Simulation summary

Within HSE12s, ZrTa2MoC3 in Cm is found to have a calculated band gap of 0.00 eV.
Within HSE06, a tetragonal In$_2$GaP$_2$Sb(100) slab in I$\bar{4}$m2, tetragonal (6.3 Å film) is found to have a calculated smallest direct gap of 0.902 eV.
Within r²SCAN, tetragonal CsNiC$_2$N$_2$Cl in I4/mmm, tetragonal is found to have a largest spin moment on one atom of 1.621 μB.
tetragonal BaSr$_3$S$_4$ in P4/mmm, tetragonal was studied in HSE06, where its mean electron effective mass equals 0.43 electron masses.
Within HSE06, the (10-10) surface of Ti2Cu3Si in P63/mmc (8.4 Å film) is found to have a density of states within about 0.2 eV of the Fermi level of 0.327 states/eV per atom, a spin polarisation near the Fermi level of 27.32 % and a largest spin moment on one atom of 1.329 μB.
Within HSE06, rhombohedral Ta$_2$AlC in R3m, rhombohedral (remark: doubtful: it includes the strain energy of another functional's geometry) is found to have a formation energy of -0.65 eV per atom.
Within PET-OMAD-S (machine-learned potential), Ti6AlPb in P-3m1 is found to have an elastic constant C11 of 136.3 GPa, an elastic constant C12 of 126.1 GPa, an elastic constant C13 of 68.30 GPa, an elastic constant C33 of 195.0 GPa, an elastic constant C44 of 33.86 GPa and a highest zone-centre vibration of the computed cell of 309.6 cm⁻¹.
Within r²SCAN, Al substituting for Ga in Sc2Cu3Ga in R-3m (1 in 4) is found to have a substitution energy of -0.01 eV.
SbSe11Cl6 in P1 (middle pair) was studied in rVV10, where its shortest distance between the two Sb atoms equals 3.829 Å.
Within OFR2, neutral antisite Mg on the Al sublattice (Mg$_\text{Al}$) (site 2 of 4) in trigonal Mg$_3$LaAl$_8$ in P3, trigonal (36-atom cell, from the pure elements) (remark: doubtful: it includes the strain energy of another functional's geometry) is found to have a formation energy of 0.37 eV.
Within r²SCAN, S-site P (P$_\text{S}$) in orthorhombic AgSbS in Pnma, orthorhombic (1 in 8) is found to have a substitution energy of 1.09 eV.
Neutral antisite In on the Pd sublattice (In$_\text{Pd}$) in tetragonal CaPd$_2$In$_7$ in I4/mmm, tetragonal (30-atom cell, from the pure elements) was studied in r2SCAN+SOC (remark: doubtful: it includes the strain energy of another functional's geometry), where its formation energy equals 1.71 eV.
Within r²SCAN, neutral antisite P on the Cl sublattice (P$_\text{Cl}$) in tetragonal La$_5$Cu$_4$P$_4$O$_4$Cl$_2$ in I4/mmm, tetragonal (38-atom cell) (remark: doubtful: a missing or small moment may come from starting with too little spin, or none) is found to have a density of states within about 0.4 eV of the Fermi level of 0.377 states/eV per atom.
Within LDA, hexagonal Ti$_4$SnC$_2$Se in P$\bar{6}$m2, hexagonal is found to have a density of states within about 0.2 eV of the Fermi level of 0.451 states/eV per atom.
Within PBEsol, a rhombohedral Co$_2$Pd$_2$Ni$_3$(11$\bar{2}$0) slab in R3m, rhombohedral (3.9 Å film) (remark: doubtful) is found to have a spin polarisation near the Fermi level of -70.55 %.
Within N12, trigonal NbMo$_3$SSe$_7$ in P3m1, trigonal is found to have a density of states within about 0.4 eV of the Fermi level of 0.221 states/eV per atom.